DFT results

Formula & Space group & Functional & Electron-phonon coupling constant λ & Electrons' mean free path at 300 K [nm] \\
\hline
CuAl3 & Pm-3n & DFT (PBEsol) & 0.974 & 4.981 \\